First-principles data

Formula; Symmetry; Case; Theory; Remark; Surface energy [J m-2]
Y₂Sc₂CSb₂; I4/mmm, No. 139; (100) surface, film 11.1 angstroms in thickness; HSEsol; doubtful: it includes the strain energy of another functional's geometry; 1.20
RbAgH2Br4; I222; (010) surface, 8.1 Å film; r²SCAN+D3(BJ)-ATM; doubtful: the cells may differ in a second way, such as a distortion that only some of them made, so their differences needn't come from the stated change; 0.13
MgLaIrGe₂; I4̄m2, No. 119; (100) surface, film 8.3 angstroms in thickness; SevenNet-0 (machine-learned potential); -; 0.81
Zr₂RhNi₆; C2/m, No. 12; (001) surface, film 6.0 angstroms in thickness; PBEsol; -; 2.49
Hf₂WIrO₈; Cmm2, No. 35; (010) surface, film 10.2 angstroms in thickness; r²SCAN-L; doubtful: it includes the strain energy of another functional's geometry; 0.77
TiMo₂; I4/mmm, No. 139; (110) surface, film 11.0 angstroms in thickness; PBEsol; -; 2.73
Ti₂Ni₂CuAl₅; P4/mbm, No. 127; (100) surface, film 17.4 angstroms in thickness; HSE06; doubtful: it includes the strain energy of another functional's geometry; 2.03
FeAl; Imma; (110) surface, 9.6 Å film; HSE06; doubtful: it includes the strain energy of another functional's geometry; 1.61
Y₂IrIn; P4/mmm, No. 123; (110) surface, film 4.9 angstroms in thickness; HISS; doubtful: it includes the strain energy of another functional's geometry; 1.02
AlB2-type MgB2; P6/mmm; (10-11) surface, 8.5 Å film; HSE06; doubtful: it includes the strain energy of another functional's geometry; 1.94
Ir₄Rh₄Ni; I4/mmm, No. 139; (110) surface, film 11.3 angstroms in thickness; r2SCAN; -; 2.72
MnRhNiAl; F4̄3m, No. 216; (110) surface, film 6.2 angstroms in thickness; PET-OMat-S (machine-learned potential); -; 1.79
BaSr₂Zn; P4mm, No. 99; (110) surface, film 5.7 angstroms in thickness; r²SCAN+SOC; doubtful: it includes the strain energy of another functional's geometry; 0.40
ScIn₂GaN₄; C2/m, No. 12; (010) surface, film 6.4 angstroms in thickness; r2SCAN; -; 1.86
alpha-cristobalite GeO2; P41212; (100) surface, 7.5 Å film; PET-OMAD-S+D3(BJ) (machine-learned potential); -; 0.67
ordered Hf₀.₈Ti₀.₂Zn; P4/mmm, No. 123; (101) surface, film 6.3 angstroms in thickness; BEEF-vdW; doubtful: it includes the strain energy of another functional's geometry; 1.94
TaNbIn; I4mm, No. 107; (100) surface, film 3.5 angstroms in thickness; r²SCAN+rVV10+SOC; doubtful: it includes the strain energy of another functional's geometry; 2.40
MgZn3Se3Te; R3m; (11-20) surface, 6.2 Å film; PET-MAD-S 1.6 (machine-learned potential); -; 0.44
Rh₂Co₃; R3̄m, No. 166; (101̄1) surface, film 6.7 angstroms in thickness; SevenNet-0 (machine-learned potential); -; 2.16
Sr₂Ag₂NiO₂Se₂; I4/mmm, No. 139; (100) surface, film 5.9 angstroms in thickness; r2SCAN; doubtful: the cell's symmetry or starting geometry may have kept it from a lower structure; 1.05
In4GaP5; I-4m2; (100) surface, 4.1 Å film; HSE06; -; 0.55
ordered In₀.₅Al₀.₅Bi; I4̄2d, No. 122; (110) surface, film 7.0 angstroms in thickness; rev-vdW-DF2; doubtful: it includes the strain energy of another functional's geometry; 0.44
IrRhAl₂; Fm3̄m, No. 225; (110) surface, film 6.3 angstroms in thickness; BEEF-vdW; doubtful: it includes the strain energy of another functional's geometry; 1.97
Hf₃Au₅; P4/mmm, No. 123; (110) surface, film 4.9 angstroms in thickness; r²SCAN+rVV10; doubtful: it includes the strain energy of another functional's geometry; 1.59
Ba3Pd2Cu2; C2/m; (010) surface, 8.7 Å film; HSE06; doubtful: it includes the strain energy of another functional's geometry; 0.61
tetragonal MoGe₂; -; (100) surface, film 6.6 angstroms in thickness; r2SCAN; -; 2.12
Zr2Co2Al; Immm; (010) surface, 10.4 Å film; HISS; doubtful: it includes the strain energy of another functional's geometry; 2.22
Rh₂Pt; I4/mmm, No. 139; (100) surface, film 8.1 angstroms in thickness; PBEsol; -; 2.70
BaNi₂SnSb; P4/nmm, No. 129; (100) surface, film 4.5 angstroms in thickness; HSE06; doubtful: it includes the strain energy of another functional's geometry; 0.70
Ti₄NbGe₃; I4/mcm, No. 140; (101) surface, film 11.3 angstroms in thickness; r2SCAN; -; 1.85
Li2ZnSi; F-43m; (110) surface, 8.5 Å film; PBEsol; -; 0.81
Ba₂SrSn₂Sb₄; C2/m, No. 12; (010) surface, film 10.7 angstroms in thickness; PET-OMat-S (machine-learned potential); -; 0.36